Calculated properties

DFT-r2SCAN predicts that triclinic Ge₅Li₂O₁₃Sr₂ in P1̄, no. 2 has an electronic permittivity by r2SCAN of 2.88.